Calculated properties

Co2Fe7 (P-31m, No. 162) by r2SCAN -> electronic DOS in a window of about ±0.2 eV centered on the Fermi energy 1.521 states/eV per atom
Cu3Ni (I4/mmm, No. 139) by LDA -> electronic DOS in a window of about ±0.2 eV centered on the Fermi energy 0.432 states/eV per atom, mean magnitude of the group velocity on the Fermi surface 5.742 10⁵ m/s
Heusler MnFe2Si, sheared by +1.2% between the [110] and [001] axes by HSE06 (remark: doubtful: the cells may be in different spin or electronic states, so their differences needn't come from the stated change) -> electronic DOS in a window of about ±0.2 eV centered on the Fermi energy 0.383 states/eV per atom, near-E_F spin polarization -32.72 %, maximum local spin moment 3.728 μ_B, energy relative to the unstrained structure -74.61 meV/atom, tangential stress -6.375 GPa
Sn3C3Si2 (P3m1) by PBEsol -> electronic DOS in a window of about ±0.2 eV centered on the Fermi energy 0.219 states/eV per atom, Hill shear modulus 49.74 GPa, Young's modulus (Voigt–Reuss–Hill average) 130.0 GPa, elastic stiffness coefficient c11 169.7 GPa, elastic stiffness coefficient c12 61.38 GPa, elastic stiffness coefficient c13 81.18 GPa
3R-niobium diselenide by vdW-DF3-opt2 -> electronic DOS in a window of about ±0.2 eV centered on the Fermi energy 0.935 states/eV per atom, mean magnitude of the group velocity on the Fermi surface 2.433 10⁵ m/s
In2Ga2Sb3As (P3m1, No. 156) by r2SCAN+rVV10 -> electronic DOS in a window of about ±0.2 eV centered on the Fermi energy 0.062 states/eV per atom
CaNiSn (P4/nmm, No. 129), in the CaNiGe lattice by PBEsol -> electronic DOS in a window of about ±0.2 eV centered on the Fermi energy 0.688 states/eV per atom
AuCoTe2 (P6_3/mmc, No. 194) by r2SCAN (remark: doubtful) -> electronic DOS in a window of about ±0.2 eV centered on the Fermi energy 0.388 states/eV per atom
PtHg2Zn3 (P4/mmm, No. 123) by HSE06 -> electronic DOS in a window of about ±0.2 eV centered on the Fermi energy 0.245 states/eV per atom
TiWC2 (R3m) by MGGAC -> electronic DOS in a window of about ±0.2 eV centered on the Fermi energy 0.051 states/eV per atom
TaNb2VN4 (P3m1, No. 156) by SCAN -> electronic DOS in a window of about ±0.2 eV centered on the Fermi energy 0.099 states/eV per atom
L12 Pd3Ag by r2SCAN -> electronic DOS in a window of about ±0.2 eV centered on the Fermi energy 0.992 states/eV per atom